First-principles data

[transition-state theory on r²SCAN+rVV10] ZrO₂ (amorphous), reaction Zr-O + NH3 → Zr-NH2 + H-O of one molecule with one Zr-O bond, at a typical 2.05 Å bond making Zr–O–Zr angles of 98° and 140°, target Zr bonded to 7 O, leaving O to 3 Zr (remark: not checked against measurements; a learned potential made the glass; other bonds change too; includes the molecule's move from another atom, where it may react more easily; the attacked bond doesn't fully break; no tunnelling or back reaction): log10 of the attempt frequency in s⁻¹ at 25 °C, including the zero-point energy factor = 15.7, log10 of the attempt frequency in s⁻¹ at 400 °C, including the zero-point energy factor = 14.3, log10 of the attempt frequency in s⁻¹ at 900 °C, including the zero-point energy factor = 13.9
[r²SCAN on r²SCAN+rVV10 geometries] bare Rh(111) surface, F atom (bonded to C; one of 3 alike) of intact adsorbed CF3COOH, θ = 1.01 nm⁻²: Bader charge on F in the ground state = -0.68 e, Bader atomic charge q(F) in the core-hole final state, hole charge counted = 0.04 e, Bader electrons gained by the adsorbate upon core-hole creation (overestimates the charge transfer) = 0.42, initial-state F 1s CLS range over like atoms (max − min) = 0.12 eV
[PBE0-D3(BJ)//ωB97X-D3(BJ)] the gas-phase dissociation TaCl3Br → TaCl2Br + Cl (remark: not checked against measurements; a ground state's spin is unsure): D_0 = 4.46 eV
[LAK on r²SCAN geometries] Si (Fd-3m) with Te on 1.85% of the Si sites (9.2×10²⁰ cm⁻³), periodic array of neutral dopants, at the undoped r2SCAN lattice, no spin-orbit coupling (remark: the same calculation in HSE06 missed its lab check): Fermi level with the valence band maximum set to zero = 1.389 eV
[r²SCAN ΔSCF on r²SCAN+rVV10 geometries] α-cristobalite SiO₂(101) surface with 4.9 single silanol groups per nm², surface O atom (bonded to Si, and to Hf of the adsorbate; level with the adsorbate-free surface's top heavy atom; one of 2 alike) beside the adsorbed product of the step O-H* + O-HfCl3* → (O)2HfCl2* + HCl (earlier: HfCl4 binds at O-H and loses Cl as HCl), θ = 0.61 nm⁻² (remark: its lab check passed, but had no case like this; the product may have lower forms): binding energy Eb of the oxygen 1s level with respect to the vacuum level of the surface without adsorbates (calibrated to one measured line) = 537.53 eV, O 1s core-level shift with respect to the substrate line = -0.44 eV, O 1s initial-state shift vs. the substrate line = 0.12 eV, final-state (screening) contribution to the O 1s binding energy shift from the substrate line = -0.56 eV
[rev-vdW-DF2] NO adsorbed on Mo(110), 1.12 nm² of surface per periodic cell: work function of the adsorbate-covered surface at 14.3 per nm² = 6.90 eV, Bader net charge per adsorbed species (mean) at 14.3/nm² = -0.55 e, work function of the adsorbate-covered surface at 17.8 per nm² = 6.86 eV, Bader net charge per adsorbed species (mean) at 17.8/nm² = -0.52 e
[r²SCAN+rVV10 with HSE06 band edges] arsenic(III) selenide (As₂Se₃) in C2/m, point defect Sn_As, 4i Wyckoff site, 6 Se neighbours, mean distance 2.68 Å (remark: a further charge may be stable; this method missed its lab check): highest stable charge state = 1 e, lowest value of q among the stable charge states = 0.00 e
[PBE0-D3(BJ)] gaseous Sb(nPr)Cl2: dipole moment = 3.46 D, ε_HOMO = -7.37 eV, calculated ε_LUMO − ε_HOMO = 5.84 eV, E_ZPVE = 252.0 kJ mol⁻¹, absolute entropy at 298 K (standard state) = 411 J/(mol K), harmonic wavenumber of the most intense infrared absorption = 351 cm^-1
[PBE0-D3(BJ)//ωB97X-D3(BJ)] the gas-phase dissociation In(MeCp)Me → In(MeCp) + CH3 (remark: not checked against measurements): D_0 = 0.27 eV
[HSE06-D3(BJ)//r²SCAN+rVV10] 4H-SiC(0001) with a single hydrogen atom chemisorbed on each first-layer Si atom, etch step (*C)3SiH + Br(g) → (*C)3Si• + HBr(g) (Br• taking H), computational cell spanning 0.98 nm² in the surface plane (remark: this method missed its lab check on barriers; no saddle was found; on the hexagonally stacked one of this polytype's two terraces; semilocal DFT tends to lower or remove radicals' barriers): reaction barrier measured from the adsorbed initial state = 0.61 eV
[HSE06 on r²SCAN geometries] amorphous InGaZnO₄ with a low mass density of 5.24 g cm⁻³, O atom (bonded to 2 In and 1 Ga; 2.98 Å from the defect) at an O vacancy holding one H (charge +1; as H on metal; the missing O was bonded to 2 Ga and 1 Zn; nearest metals Ga at 1.8 Å, Ga at 2.1 Å, Zn at 2.7 Å, In at 3.6 Å and In at 3.9 Å) (remark: such values missed their lab check; a learned potential made the glass): ¹⁷O quadrupolar coupling constant C_Q = 4.65 MHz
[hybrid DFT (HSE06)] L21 Cu₂HfAl (remark: not checked against measurements): specific Sharvin conductance, (001) plane = 0.584 ×10¹⁵ S/m², specific Sharvin conductance, (110) plane = 0.625 ×10¹⁵ S/m², specific Sharvin conductance, (111) plane = 0.666 ×10¹⁵ S/m², direction-averaged specific Sharvin conductance = 0.629 ×10¹⁵ S/m²
[LC-ωPBE-D3(BJ)/SMD//B3LYP-D4 with no outer waters and a literature proton hydration energy] the aqueous half-reaction [SnF2(OH)2(H2O)2] + 2 e⁻ ⇌ [SnF2(OH)2]²⁻ + 2 H2O (remark: the same calculation in ωB97M-V/SMD missed its lab check; the method's mean absolute error on like measurements is 0.44 V): standard half-cell reduction potential versus SHE = -0.57 V
[DFT (r2SCAN)] defective monoclinic HfO₂ (P21/c) containing non-charge-compensated O vacancies, 4.69% of O sites, Hf₃₂O₆₁ supercell, cell shape and volume relaxed to zero stress (remark: not checked against measurements): one third of the trace of the static dielectric tensor at fixed strain = 18.0, tr(ε∞)/3 = 5.14, smallest principal value of εr^S (static) = 14.7, intermediate principal static dielectric constant (strain-clamped) = 18.6, maximum principal value of the clamped static dielectric tensor (constant strain) = 20.6
[TASK on r²SCAN geometries] tin-doped SiGe (F-43m) with a dopant concentration of 2.2×10²⁰ atoms/cm³ (0.926% of the germanium replaced), neutral dopants arranged periodically in an ordered alloy, fixed undoped r2SCAN cell, without spin-orbit interaction (remark: not checked against measurements): CBM-referenced L-valley energy of the dopant-free host = 0.541 eV, L-valley energy shift with respect to the CB edge due to doping = 0.001 eV
[DFT (r2SCAN)] amorphous In-Ga-Zn-O (In:Ga:Zn = 4:2:3), In atom (bonded to 4 O; to 5 O without the defect; 3.74 Å from the defect) at an O vacancy (charge +2; the missing O was bonded to 2 In, 1 Ga and 1 Zn; nearest metals Zn at 2.0 Å, In at 2.3 Å, In at 2.4 Å, Ga at 2.5 Å and Ga at 2.7 Å) (remark: such values missed their lab check, which had only other elements; a learned potential made the glass): ¹¹⁵In nuclear quadrupole coupling constant (C_Q) = 174 MHz, EFG asymmetry parameter η = 0.67